Br3 I1 (No. 2) by r2SCAN+D3(BJ) => cell volume per atom 34.9 Å3/atom
La2 Mg1 O6 Ta1 (No. 148), -2% equibiaxial strain in (11-20) by r²SCAN => cell volume per atom 12.4 Å3/atom
C7H4BrNS (No. 4), P = 3 GPa by rVV10 => cell volume per atom 10.7 Å3/atom
Al7 Mo6 (No. 166) by r2SCAN+rVV10 => cell volume per atom 14.7 Å3/atom
Sc8Si (I4/mmm) by r2SCAN+SOC => cell volume per atom 22.7 Å3/atom
Hf4 Ru5 Zn1 (No. 123), P = 15 GPa by PET-MAD-S 1.6 (machine-learned potential) => cell volume per atom 15.1 Å3/atom
Al2 As7 Ga5 In1 Sb1 (No. 6), +1% uniaxial strain parallel to [001] by MACE-MPA-0 (machine-learned potential) => cell volume per atom 25.2 Å3/atom
Al1 Cu1 Mg3 Pt1 Y3 (No. 174) by r²SCAN => cell volume per atom 22.2 Å3/atom